r²SCAN+D3(BJ) run on trigonal Pt5Se6Te4 in P-3m1, -0.75% uniaxial strain along [1-100] finished: density of states within about 0.4 eV of the Fermi level = 0.334 states/eV per atom, energy relative to the unstrained cell = 0.419 meV/atom, uniaxial stress, positive in tension = -0.838 GPa
SCAN run on Ni2P in I4/mcm finished: density of states within about 0.4 eV of the Fermi level = 0.559 states/eV per atom
HSE03 run on tetragonal Pu3Sn in P4mm, +1.5% biaxial strain in the (100) plane (remark: doubtful: the cells may be in different spin or electronic states, so their differences needn't come from the stated change) finished: density of states within about 0.4 eV of the Fermi level = 0.720 states/eV per atom
WC run on tetragonal YLuCr2O8 in I-4m2, spins alternating (001) planes finished: density of states within about 0.4 eV of the Fermi level = 0.431 states/eV per atom, largest spin moment on one atom = 0.803 μB
r²SCAN+D3(BJ) run on triclinic ZrSeTe in P1 finished: density of states within about 0.4 eV of the Fermi level = 0.156 states/eV per atom
rVV10 run on GeTe5 in Cmcm (remark: doubtful) finished: density of states within about 0.4 eV of the Fermi level = 0.527 states/eV per atom
WC run on monoclinic HfPdAu6 in C2 finished: density of states within about 0.4 eV of the Fermi level = 0.406 states/eV per atom
vdW-DF-C09 run on triclinic InC4Se2F2 in P-1 finished: density of states within about 0.4 eV of the Fermi level = 0.106 states/eV per atom
HSE06 run on trigonal MoZrSeTe3 in P3m1, +2.25% shear strain between [11-20] and [0001] finished: density of states within about 0.4 eV of the Fermi level = 0.174 states/eV per atom
r2SCAN run on triclinic Ti2VTe4 in P-1, +1.6% biaxial strain in the (001) plane finished: density of states within about 0.4 eV of the Fermi level = 0.427 states/eV per atom, spin polarisation near the Fermi level = 76.39 %, largest spin moment on one atom = 2.533 μB
r2SCAN run on rhombohedral TiVWCo9 in R3m finished: density of states within about 0.4 eV of the Fermi level = 0.899 states/eV per atom
r2SCAN run on orthorhombic Sr2Bi2Se7 in Imma finished: density of states within about 0.4 eV of the Fermi level = 0.278 states/eV per atom